Computed values

At the PET-MAD-S 1.6 (machine-learned potential) level, Zn2Si (Fm-3m) (+1% biaxial strain in the (001) plane) (remark: without LO-TO splitting) shows a maximum zone-center phonon frequency (no LO-TO splitting) of 212 cm^-1. At the PBE0+SOC level, ordered In0.25Ga0.5Al0.25Sb0.5As0.5 (Cm) (-3% uniaxial strain along [001]) shows a calculated minimum direct band gap of 1.310 eV, an energy relative to the unstrained structure of 7.358 meV/atom and a uniaxial tensile stress (negative in compression) of -2.860 GPa.